Task: estimate the r2SCAN result for substitutional As on the Si site at the (6,2) double Shockley stacking fault on the (0001) plane in SiC (silicon carbide) [P63mc, No. 186] (4H polytype, Zhdanov notation read towards the Si face, charge state +1).
Answer: Bader charge of As at the site nearest the fault plane 1.38 e, dNN(As), site closest to fault plane 1.927 Å, arsenic Bader net charge away from the fault (bulk-like site) 1.41 e and shortest interatomic distance to As at a site far from the fault 1.923 Å